Calculated properties

Q: What does DFT (PBEsol) give for CoRhAs in P-62m?
A: The net magnetic moment μ is 0.37 μB/atom.